crystal & symmetry & system & method & computed electronic band gap [eV] \\
\hline
ordered PbCdSe$_{0.5}$Te$_{1.5}$ & Pm, No. 6 & - & HSE06 & 1.30 \\
GaBNP & P3m1, No. 156 & at p = 4 GPa & GLLB-SC & 0.93 \\
tetragonal ZrOS & P4/nmm, No. 129 & - & HISS+SOC & 2.02 \\
W3Se2Te4 & P-6m2 & -2.4% uniaxial strain along [0001], other dimensions held & HSE06 & 0.61 \\
In$_2$Cs$_3$I$_5$ & C2/m, No. 12 & - & LDA & 2.06 \\
InCu$_4$Sc & F$\bar{4}$3m, No. 216 & +2.4% uniaxial strain parallel to [001] & HSE03 & 0.00 \\
PbTi$_8$Ge$_3$ & Imm2, No. 44 & at p = 5 GPa & PBEsol & 0.00 \\
SnHf$_2$As$_3$ & P$\bar{4}$m2, No. 115 & - & SCAN & 0.00 \\
BaSrZn & F-43m & - & HSE06 & 0.00 \\
ordered KBa$_{0.5}$Sr$_{0.5}$I$_3$ & R3, No. 146 & - & r2SCAN & 4.75 \\
Mo4C3 & Cmmm & - & vdW-DF2 & 0.00 \\
LiNa$_2$Se$_3$ & Cm, No. 8 & - & evGW@r2SCAN & 3.16 \\